| formula | space group | functional | computed electronic band gap [eV] |
|---|---|---|---|
| monoclinic NaCoTiSe3 | P21/m, monoclinic | r²SCAN | 0.3 |